Calculated properties

compound & space group & system & functional & remark & ⁹¹Zr isotropic hyperfine coupling constant [MHz] \\
\hline
monoclinic ZrO2 & P21/c & C on O's site next to C on O's site, charge -1, spin 1/2, on the O site with 4 Zr at a mean 2.21 Å and the O site with 3 Zr at a mean 2.09 Å, about C1 symmetry, nucleus: Zr with 6 O at 2.11 to 2.21 Å and 1 C at 2.41 Å, 2.95 Å from the atom with the most spin & DD-PBE0 on HSE06 geometries & hardly checked against measurements for such a metal; this charge is never the stable one; much of the isotropic part may be the PAW potential's error; the isotropic part is numerically unsure by about 3 MHz; the orbital term is left out, and may be large; the isotropic part lacks core polarization & -36.7 \\